Simulation summary

Crystal & Case & Theory & Remark & Result \\
\hline
amorphous-phase Ru24W36C40 & melt-quenched & DFT (PBEsol) & some light atoms bonded to each other; not fully relaxed; a learned potential made the glass & Ru–Ru distance of closest approach 2.51 angstrom; smallest distance between ruthenium and tungsten atoms 2.46 angstrom; smallest distance between ruthenium and carbon atoms 1.89 angstrom; W–W distance of closest approach 2.61 angstrom; smallest distance between tungsten and carbon atoms 1.98 angstrom; C–C distance of closest approach 1.40 angstrom \\
amorphous-phase Ru35Nb65 & melt-quenched & DFT (PBEsol) & not fully relaxed; a learned potential made the glass & Ru–Ru distance of closest approach 2.50 angstrom; smallest distance between ruthenium and niobium atoms 2.43 angstrom; Nb–Nb distance of closest approach 2.55 angstrom \\
amorphous-phase Ru35Ta65 & melt-quenched & DFT (PBEsol) & a learned potential made the glass & Ru–Ru distance of closest approach 2.43 angstrom; smallest distance between ruthenium and tantalum atoms 2.38 angstrom; Ta–Ta distance of closest approach 2.53 angstrom \\